CuAl2 (copper dialuminide) (space group I4/mcm), free-standing (100) nanofilm (thickness 1.1 nm), 11 atomic layers, both faces Al-terminated and cut 1.09 Å above the next Al layer, with 3.5 H atoms/nm² adsorbed in an ordered layer on the top face, 300 K, current along [010] by RPBE on rescaled r2SCAN geometries (remark: not checked against measurements; partly reconstructed from the ideal cut) => Sharvin conductance per unit width 9.64 G₀/nm, ballistic conductance per unit cross-sectional area 0.666 ×10¹⁵ S/m², area-normalized ballistic conductance relative to bulk 0.706, electrical conductivity normalized to the bulk value for the same constant relaxation time 0.533, ballistic conductance relative to the clean film along the same crystal direction 0.756
MoP (molybdenum monophosphide) (space group P-6m2), free-standing (11-20) nanofilm (thickness 0.65 nm), 4 atomic layers, with 5.6 O atoms/nm² adsorbed in an ordered layer on the top face, 300 K, current along [0001] by RPBE on rescaled r2SCAN geometries (remark: not checked against measurements; a lower magnetic state may have been missed; functionals differ widely on its moments; very sensitive to the Fermi level) => ballistic-limit G/W (chemical potential shift Δμ = -0.2 eV) 4.65 G₀/nm, ballistic-limit G/W (chemical potential shift Δμ = -0.1 eV) 4.18 G₀/nm, ballistic-limit G/W (chemical potential shift Δμ = +0.1 eV) 4.29 G₀/nm, ballistic-limit G/W (chemical potential shift Δμ = +0.2 eV) 4.80 G₀/nm
PdSi (palladium monosilicide) (space group Pnma), free-standing (001) nanofilm (thickness 1.84 nm), 24 atomic layers, both faces Si-terminated and cut 0.73 Å above the next Pd layer, 300 K, current along [100] by PBEsol + non-self-consistent spin-orbit coupling on rescaled r2SCAN geometries (remark: not checked against measurements) => ballistic-limit G/W (chemical potential shift Δμ = -0.2 eV) 9.69 G₀/nm, ballistic-limit G/W (chemical potential shift Δμ = -0.1 eV) 9.33 G₀/nm, ballistic-limit G/W (chemical potential shift Δμ = +0.1 eV) 11.8 G₀/nm, ballistic-limit G/W (chemical potential shift Δμ = +0.2 eV) 13.2 G₀/nm
TiSi2 (titanium disilicide) (space group Cmcm), free-standing (010) nanofilm (thickness 4.28 nm), 31 atomic layers, both faces Si-terminated and cut 1.99 Å above the next Ti layer, 300 K, current along [100] by PBEsol on rescaled r2SCAN geometries (remark: not checked against measurements) => ballistic-limit G/W (chemical potential shift Δμ = -0.2 eV) 23.7 G₀/nm, ballistic-limit G/W (chemical potential shift Δμ = -0.1 eV) 22.6 G₀/nm, ballistic-limit G/W (chemical potential shift Δμ = +0.1 eV) 19.2 G₀/nm, ballistic-limit G/W (chemical potential shift Δμ = +0.2 eV) 19.3 G₀/nm
Al3Pd2 (space group P-3m1), free-standing (11-20) nanofilm (thickness 1.05 nm), 5 atomic layers, 300 K, current along [1-100] by r2SCAN meta-GGA (remark: not checked against measurements) => ballistic-limit G/W (chemical potential shift Δμ = -0.2 eV) 8.03 G₀/nm, ballistic-limit G/W (chemical potential shift Δμ = -0.1 eV) 7.30 G₀/nm, ballistic-limit G/W (chemical potential shift Δμ = +0.1 eV) 6.23 G₀/nm, ballistic-limit G/W (chemical potential shift Δμ = +0.2 eV) 6.14 G₀/nm
AuAl2 (gold dialuminide) (space group Fm-3m), free-standing (110) nanofilm (thickness 1.06 nm), 5 atomic layers, 300 K, current along [1-10] by PBEsol + non-self-consistent spin-orbit coupling on rescaled r2SCAN geometries (remark: not checked against measurements) => Sharvin conductance per unit width 8.33 G₀/nm, ballistic conductance per unit cross-sectional area 0.608 ×10¹⁵ S/m², area-normalized ballistic conductance relative to bulk 0.914, electrical conductivity normalized to the bulk value for the same constant relaxation time 0.688
TaAs (tantalum monoarsenide) (space group I4_1md), free-standing (001) nanofilm (thickness 1.17 nm), 8 atomic layers, unlike faces with the top one Ta-terminated, with 8.4 F atoms/nm² adsorbed in an ordered layer on the top face, 300 K, current along the more conductive in-plane <100> axis by PBEsol on rescaled r2SCAN geometries (remark: not checked against measurements) => Sharvin conductance per unit width 6.19 G₀/nm, ballistic conductance per unit cross-sectional area 0.412 ×10¹⁵ S/m², area-normalized ballistic conductance relative to bulk 10.2, electrical conductivity normalized to the bulk value for the same constant relaxation time 7.44
AlOs (space group Pm-3m), free-standing (110) nanofilm (thickness 1.91 nm), 9 atomic layers, 300 K, current along [001] by RPBE on rescaled r2SCAN geometries (remark: not checked against measurements) => ballistic-limit G/W (chemical potential shift Δμ = -0.2 eV) 29.3 G₀/nm, ballistic-limit G/W (chemical potential shift Δμ = -0.1 eV) 28.1 G₀/nm, ballistic-limit G/W (chemical potential shift Δμ = +0.1 eV) 26.2 G₀/nm, ballistic-limit G/W (chemical potential shift Δμ = +0.2 eV) 24.6 G₀/nm
Al3Ir (space group P63/mmc), free-standing 1.07 nm thick (11-20) film, 5 atomic layers, 300 K, current along [0001] by RPBE on rescaled r2SCAN geometries (remark: not checked against measurements) => ballistic-limit G/W (chemical potential shift Δμ = -0.2 eV) 3.74 G₀/nm, ballistic-limit G/W (chemical potential shift Δμ = -0.1 eV) 3.48 G₀/nm, ballistic-limit G/W (chemical potential shift Δμ = +0.1 eV) 3.42 G₀/nm, ballistic-limit G/W (chemical potential shift Δμ = +0.2 eV) 3.83 G₀/nm
OsSi (osmium monosilicide) (space group Pm-3m), free-standing (110) nanofilm (thickness 3.95 nm), 19 atomic layers, 300 K, current along [1-10] by PBEsol on rescaled r2SCAN geometries (remark: not checked against measurements) => Sharvin conductance per unit width 19.1 G₀/nm, ballistic conductance per unit cross-sectional area 0.375 ×10¹⁵ S/m², area-normalized ballistic conductance relative to bulk 0.798, electrical conductivity normalized to the bulk value for the same constant relaxation time 0.527
AlSc (space group Pm-3m), free-standing (110) nanofilm (thickness 0.72 nm), 3 atomic layers, 300 K, current along [1-10] by RPBE on rescaled r2SCAN geometries (remark: not checked against measurements) => Sharvin conductance per unit width 5.66 G₀/nm, ballistic conductance per unit cross-sectional area 0.606 ×10¹⁵ S/m², area-normalized ballistic conductance relative to bulk 1.56, electrical conductivity normalized to the bulk value for the same constant relaxation time 1.04
Al3Sc (scandium trialuminide) (space group Pm-3m), free-standing (111) nanofilm (thickness 0.94 nm), 4 atomic layers, 300 K, current along [10-1] by r2SCAN meta-GGA (remark: not checked against measurements) => ballistic-limit G/W (chemical potential shift Δμ = +0.2 eV) 5.43 G₀/nm
W2N (space group I41/amd), free-standing 1.13 nm thick (101) film, 18 atomic layers, both faces W-terminated and cut 0.94 Å above the next N/W layer, 300 K, current along [1-1-1] by r2SCAN meta-GGA (remark: not checked against measurements; magnetic here, unlike the bulk, perhaps spuriously; functionals differ widely on its moments) => Sharvin conductance per unit width 5.72 G₀/nm, ballistic conductance per unit cross-sectional area 0.392 ×10¹⁵ S/m², area-normalized ballistic conductance relative to bulk 0.479, electrical conductivity normalized to the bulk value for the same constant relaxation time 0.276, relative contribution of the majority spin channel to the total ballistic conductance 47 %
TiSi (titanium monosilicide) (space group Pnma), free-standing (100) nanofilm (thickness 1.95 nm), 24 atomic layers, both faces Ti-terminated and cut 0.86 Å above the next Si layer, 300 K, current along [001] by PBEsol on rescaled r2SCAN geometries (remark: not checked against measurements; very sensitive to the Fermi level) => Sharvin conductance per unit width 4.99 G₀/nm, ballistic conductance per unit cross-sectional area 0.199 ×10¹⁵ S/m², area-normalized ballistic conductance relative to bulk 0.810, electrical conductivity normalized to the bulk value for the same constant relaxation time 0.468
AlCu3 (space group Pmmn), free-standing (100) nanofilm (thickness 0.84 nm), with the a axis shorter than b, 4 atomic layers, 300 K, current along [001] by RPBE on rescaled r2SCAN geometries (remark: not checked against measurements) => Sharvin conductance per unit width 9.56 G₀/nm, ballistic conductance per unit cross-sectional area 0.865 ×10¹⁵ S/m², area-normalized ballistic conductance relative to bulk 0.924, electrical conductivity normalized to the bulk value for the same constant relaxation time 0.871
Co (cobalt metal) (space group P6_3/mmc), free-standing (10-10) nanofilm (thickness 2.98 nm), 28 atomic layers, both faces Co-terminated and cut 0.71 Å above the next layer, 300 K, current along [1-210] by DFT (PBEsol) (remark: not checked against measurements; a lower magnetic state may have been missed) => Sharvin conductance per unit width 42.6 G₀/nm, ballistic conductance per unit cross-sectional area 1.11 ×10¹⁵ S/m², area-normalized ballistic conductance relative to bulk 0.994, electrical conductivity normalized to the bulk value for the same constant relaxation time 0.979, relative contribution of the majority spin channel to the total ballistic conductance 45 %